Simulation summary

compound & space group & theory & ε$_2$ at 0.5 eV excluding the intraband (Drude) term & ε$_2$ at 0.75 eV excluding the intraband (Drude) term & ε$_2$ at 1 eV excluding the intraband (Drude) term & ε$_2$ at 1.25 eV excluding the intraband (Drude) term & ε$_2$ at 1.5 eV excluding the intraband (Drude) term & ε$_2$ at 2 eV excluding the intraband (Drude) term \\
\hline
Zr4RhZn & I422 & r2SCAN meta-GGA & 149 & 87 & 53 & 37 & 30 & 19 \\